First-principles data

RuIr7 in Fm-3m, No. 225 | r2SCAN meta-GGA | lattice parameter a: 7.671 Å
Nb3S4 in P6_3/m, No. 176, B(S) center (6-fold site), 1 out of 16 | r2SCAN meta-GGA | lattice parameter a: 9.561 Å | cell parameter along the c axis: 3.406 Å | average distance from the dopant site to its 6 nearest neighbors: 2.388 Å | relative change in volume per atom: -1.120 %
uranium oxysulfide in P4/nmm, No. 129, Cl(S) center, 1 out of 8 | DFT (PBEsol) | lattice parameter a: 3.755 Å | cell parameter along the c axis: 6.641 Å | average distance from the dopant site to its 13 nearest neighbors: 3.039 Å | relative change in volume per atom: 1.114 %
Sc2AlSi2 in C2/m, No. 12, Ga(Si) center, 1 out of 12 | r2SCAN meta-GGA | lattice parameter a: 6.769 Å | cell parameter along the b axis: 8.106 Å | cell parameter along the c axis: 3.950 Å | average distance from the dopant site to its 9 nearest neighbors: 2.739 Å | relative change in volume per atom: 0.627 %
Sc2Pd2Sn in P4/mbm, No. 127, Pb(Sn) center, 1 out of 6 | r2SCAN meta-GGA | lattice parameter a: 7.503 Å | cell parameter along the c axis: 3.386 Å | average distance from the dopant site to its 14 nearest neighbors: 3.224 Å | relative change in volume per atom: 0.445 %
Fe6CoPd5 in Immm | DFT (PBEsol) | lattice parameter a: 3.754 Å | cell parameter along the b axis: 7.303 Å | cell parameter along the c axis: 11.22 Å | theoretical density: 9.996 g/cm^3 | mean nearest-neighbour distance: 2.569 Å | minimum interatomic distance: 2.545 Å
Ba2CoPtO6 in I4/mmm, No. 139 | DFT (PBEsol) (remark: not the ground state) | lattice parameter a: 5.624 Å | cell parameter along the c axis: 7.969 Å
La2Pd2In in P4/mbm, Ag substituting for Pd, 1 in 12 | r2SCAN meta-GGA | lattice parameter a: 7.963 Å | cell parameter along the c axis: 3.952 Å | average distance from the dopant site to its 9 nearest neighbors: 3.122 Å | relative change in volume per atom: 0.796 %
MgZr2N3 in Pnma, No. 62, Sn(Mg) center, 1 out of 8 | r2SCAN meta-GGA | lattice parameter a: 6.414 Å | cell parameter along the b axis: 4.532 Å | cell parameter along the c axis: 9.622 Å | average distance from the dopant site to its 6 nearest neighbors: 2.233 Å | relative change in volume per atom: 0.713 %
ScPtIn2 in Cmcm, No. 63, Ag(In) center, 1 out of 16 | r2SCAN meta-GGA | lattice parameter a: 3.735 Å | cell parameter along the b axis: 10.37 Å | cell parameter along the c axis: 8.455 Å | average distance from the dopant site to its 12 nearest neighbors: 3.096 Å | relative change in volume per atom: -0.803 %
Ti6TaIn5 in Cmmm, No. 65, Sn(In) center (site 1 of 3), 10% Sn-doped | r2SCAN meta-GGA | lattice parameter a: 4.260 Å | cell parameter along the b axis: 12.99 Å | cell parameter along the c axis: 8.140 Å | average distance from the dopant site to its 12 nearest neighbors: 3.019 Å | relative change in volume per atom: 0.338 %
TaW in P4/nmm, No. 129, Sc(Ta) center, 1 out of 16 | r2SCAN meta-GGA | lattice parameter a: 3.209 Å | cell parameter along the c axis: 6.572 Å | average distance from the dopant site to its 14 nearest neighbors: 3.018 Å | relative change in volume per atom: 0.583 %
D019 Fe3Ge in P6_3/mmc, No. 194, Ni(Fe) center, 8.33% Ni-doped | r2SCAN meta-GGA | lattice parameter a: 5.163 Å | cell parameter along the c axis: 4.218 Å | average distance from the dopant site to its 12 nearest neighbors: 2.573 Å | relative change in volume per atom: -0.450 %
Sc5SiS5 in C2/m | r2SCAN meta-GGA | lattice parameter a: 11.76 Å | cell parameter along the b axis: 5.248 Å | cell parameter along the c axis: 7.425 Å | theoretical density: 3.154 g/cm^3 | mean nearest-neighbour distance: 2.594 Å | lattice parameter β (conventional cell): 108.4 °
Ca4Cu in P-1, No. 2, Ag(Cu) center, 1 out of 6 | r2SCAN meta-GGA | lattice parameter a: 6.462 Å | cell parameter along the b axis: 7.415 Å | cell parameter along the c axis: 8.582 Å | mean separation between the doped site and its nearest neighbour (NN): 2.684 Å | relative change in volume per atom: 0.828 %
RbNa2AcI6 in R3, No. 146 | r2SCAN meta-GGA | lattice parameter a: 8.362 Å | cell parameter along the c axis: 22.70 Å
α-MoB2 in P6/mmm | r2SCAN meta-GGA | lattice parameter a: 3.019 Å | cell parameter along the c axis: 3.320 Å; vs lab value: a = 3.05, c = 3.113 Å (AlB2 type)
Fe5Al in P4/mmm, No. 123 | DFT (PBEsol) | lattice parameter a: 2.810 Å | cell parameter along the c axis: 8.417 Å
Y2Pt3PdGe4 in C222, No. 21, Ni(Pt) center (4-fold site), 1 out of 9 | r2SCAN meta-GGA | lattice parameter a: 5.988 Å | cell parameter along the b axis: 6.022 Å | cell parameter along the c axis: 10.10 Å | average distance from the dopant site to its 4 nearest neighbors: 2.379 Å | relative change in volume per atom: -1.067 %
Ca2ZnO3 in Immm, No. 71 | HSE06 hybrid DFT | lattice parameter a: 3.253 Å | cell parameter along the b axis: 4.704 Å | cell parameter along the c axis: 9.722 Å
barium disulfide in C2/c, No. 15, Te(S) center, 1 out of 16 | r2SCAN meta-GGA | lattice parameter a: 9.460 Å | cell parameter along the b axis: 4.816 Å | cell parameter along the c axis: 9.129 Å | mean separation between the doped site and its nearest neighbour (NN): 2.447 Å | relative change in volume per atom: 2.504 %
Sc2BiSe in C2/m, No. 12 | r2SCAN meta-GGA | lattice parameter a: 6.969 Å | cell parameter along the b axis: 4.025 Å | cell parameter along the c axis: 7.106 Å | theoretical density: 6.662 g/cm^3 | mean nearest-neighbour distance: 2.821 Å | average distance between Bi and its 6 nearest neighbours: 2.966 Å
TiNb2Sb in P4_2/mmc, No. 131, Sn(Sb) center, 1 out of 8 | r2SCAN meta-GGA | lattice parameter a: 5.252 Å | cell parameter along the c axis: 5.277 Å | average distance from the dopant site to its 12 nearest neighbors: 2.953 Å | relative change in volume per atom: 0.188 %
BaAg2GeSe4 in I222, As substituting for Se, 1 in 16 | r2SCAN meta-GGA | lattice parameter a: 7.050 Å | cell parameter along the b axis: 7.351 Å | cell parameter along the c axis: 8.291 Å | average distance from the dopant site to its 3 nearest neighbors: 2.521 Å | relative change in volume per atom: -0.986 %